Calculated properties

Formula; System; Method; Remark; E_ea relative to the bulk conduction-band edge (positively polarised face) [eV]; E_vac − E_CBM(bulk) at the negative polar face [eV]
free-standing ZrO2 slab (parent phase: polar orthorhombic Pca21, orientation: (101), cation layers: 8); polar axis along c, 1×2 supercell, 1 O²⁻ transferred from the negative to the positive surface per 74 Å²; one-shot HSE06 on r2SCAN+rVV10 orbitals and geometries; "not checked against measurements; the k-mesh can miss a band edge"; 1.98; 1.57
a free-standing (111) film of 8 cation layers cut from polar orthorhombic (Pca21) HfO2; polar axis c, with 4 × (O replaced by 2 F) on each face per 45 Å² cell; one-shot HSE06 on r2SCAN+rVV10 orbitals and geometries; "not checked against measurements; the k-mesh can miss a band edge"; 2.33; 4.69
free-standing Hf0.5Zr0.5O2 slab (parent phase: polar orthorhombic Pca21, orientation: (100), cation layers: 5); polar c axis, layer-by-layer Hf/Zr ordering, no adsorbates; one-shot HSE06 on r2SCAN+rVV10 orbitals and geometries; "not checked against measurements; the k-mesh can miss a band edge"; 2.86; 2.99